Simulation summary

Within ωB97M-V//PBE0-D3(BJ), the gas-phase reaction W(CO)5(OH2) → W(CO)4(OH2) + CO (remark: this method missed its lab check) is found to have a bond dissociation enthalpy at 298 K of 151.0 kJ mol⁻¹, a reaction Gibbs free energy at 298 K and 1 bar of 108 kJ mol⁻¹, a reaction Gibbs free energy at 500 K and 1 bar of 77 kJ mol⁻¹ and a reaction Gibbs free energy at 700 K and 1 bar of 47 kJ mol⁻¹.

Within PBE0-D3(BJ), the gas-phase reaction Co(CO)2(NO)(PMe3) → Co(CO)(NO)(PMe3) + CO (remark: this method missed its lab check; the functionals disagree widely) is found to have a bond dissociation enthalpy at 298 K of 155.8 kJ mol⁻¹ and a ΔrS(298 K, 1 bar) of 171 J/(mol K).

the gas-phase reaction Pb(NMe2)2 → Pb(NMe2) + NMe2 was studied in PBE0-D3(BJ) (remark: not checked against measurements), where its bond dissociation enthalpy at 298 K equals 181.2 kJ mol⁻¹ and its ΔrS(298 K, 1 bar) equals 178 J/(mol K).

the gas-phase reaction SeF2 → SeF + F was studied in PBE0-D3(BJ), where its bond dissociation enthalpy at 298 K equals 341.3 kJ mol⁻¹ and its ΔrS(298 K, 1 bar) equals 121 J/(mol K).